First-principles data

Si(100)(2×1) with 0.5 ML NH2 and 0.5 ML H paired on each dimer, with NH2 confined to one side of the row, C atom (in C9H24HfN3; bonded to 3 H and C; one of 3 alike) of the adsorbed product of the step N-H* + Hf(NEtMe)4 → N-Hf(NEtMe)3* + HNEtMe, θ = 0.85 nm⁻² / HSE06 ΔSCF on r2SCAN+rVV10 geometries (remark: not checked against measurements; the product may have lower forms) / ΔBE(C 1s) vs. C bonded to 3 H and 1 C in Hf(NEtMe)4(g): -0.99 eV
clean Mo(110), C atom (in C6H5S; bonded to H and 2 C, and to Mo of the surface; C-C 1.43 to 1.44 Å, C-surface Mo 2.55 Å; one of 2 alike) of reacted PhSH (split into C6H5S (on Mo) and H (on Mo)), θ = 0.89 nm⁻² / PBEsol ΔSCF on r2SCAN+rVV10 geometries (remark: not checked against measurements; other products may be lower) / core-level C 1s binding-energy shift (relative to C bonded to H and 2 C in gaseous PhSH, 1.39 and 1.40 Å from its heavy neighbours, after adding the adsorbate-free surface's work function): -0.87 eV
clean Ru(0001), C atom (bonded to 2 H, N and C; one of 2 alike) of intact adsorbed trimethyl(pyrrolidino)silane, θ = 0.99 nm⁻² / r2SCAN ΔSCF on r2SCAN+rVV10 geometries (remark: not checked against measurements) / core-level C 1s binding-energy shift (relative to C bonded to 2 H, N and C in gaseous SiMe3(NC4H8), after adding the adsorbate-free surface's work function): -0.38 eV / initial-state part of the C 1s shift (relative to C bonded to 2 H, N and C in gaseous SiMe3(NC4H8), after adding the adsorbate-free surface's work function): 2.08 eV / final-state (screening) part of the C 1s shift (relative to C bonded to 2 H, N and C in gaseous SiMe3(NC4H8), after adding the adsorbate-free surface's work function): -2.46 eV
α-cristobalite-type SiO2(101) with 4.9 CH3/nm² attached to surface silicon atoms, C atom (in CO2; bonded to 2 O, and to C of the surface) of reacted CO2 (turned into C2H3O2 (with CH3 from the slab, on Si)), θ = 0.61 nm⁻² / HSE06 ΔSCF on r2SCAN+rVV10 geometries (remark: not checked against measurements; other products may be lower; less sure, as electrons probably drifted into a level that the hole pulls down) / shift in C 1s core ionisation energy relative to carbon attached to 2 O in CO2 gas: -3.60 eV
bare α-Al2O3(0001), C atom (in C8H24N4Ta; bonded to 3 H and N; one of 8 alike) of reacted Ta(NMe2)5 (split into C8H24N4Ta (on Al and O) and C2H6N (on Al)), coverage 0.73 per nm² / PBEsol ΔSCF on r2SCAN+rVV10 geometries (remark: not checked against measurements; other products may be lower) / core-level C 1s binding-energy shift (relative to C bonded to 3 H and N in gaseous Ta(NMe2)5): 0.30 eV
Ir(111), with a quarter layer of O in fcc hollows (2×2), C atom (bonded to 3 F and C; one of 2 alike) of intact adsorbed hexafluoroacetylacetone (enol), coverage 0.98 per nm² / RPBE ΔSCF on r2SCAN+rVV10 geometries (remark: not checked against measurements; a bond of the surface opens) / core-level C 1s binding-energy shift (relative to C bonded to 3 F and C in gaseous Hhfac, 1.34, 1.34, 1.34 and 1.52 Å from its heavy neighbours, after adding the adsorbate-free surface's work function): -1.94 eV
clean amorphous InGaZnO4 surface, C atom (bonded to 3 C and Pt) of intact adsorbed Pt(MeCp)Me3, θ = 0.86 nm⁻² / HSE06 ΔSCF on r2SCAN+rVV10 geometries (remark: not checked against measurements; one small patch, and a learned potential made the glass) / core-level C 1s binding-energy shift (relative to C bonded to 3 C and Pt in gaseous Pt(MeCp)Me3): 0.57 eV
clean (001) face of HfO2 in the monoclinic phase, C atom (in C2H5O; bonded to 3 H and C) of reacted EtOH (split into C2H5O (on Hf) and H (on O)), θ = 0.95 nm⁻² / HSE06 ΔSCF on r2SCAN+rVV10 geometries (remark: not checked against measurements; the surface is metastable, as it has a lower form; other products may be lower) / core-level C 1s binding-energy shift (relative to C bonded to 3 H and C in gaseous EtOH): -0.45 eV
pristine RuAl (110) facet, C atom (bonded to 3 H and N; one of 6 alike) of intact adsorbed ZrCp(NMe2)3, θ = 1.00 nm⁻² / r2SCAN ΔSCF on r2SCAN+rVV10 geometries (remark: not checked against measurements) / C 1s XPS chemical shift vs. C bonded to 3 H and N in gas-phase CpZr[N(CH3)2]3 (adsorbate-free surface work function added): -0.52 eV / initial-state part of the C 1s shift (relative to C bonded to 3 H and N in gaseous ZrCp(NMe2)3, after adding the adsorbate-free surface's work function): 1.96 eV / final-state (screening) part of the C 1s shift (relative to C bonded to 3 H and N in gaseous ZrCp(NMe2)3, after adding the adsorbate-free surface's work function): -2.48 eV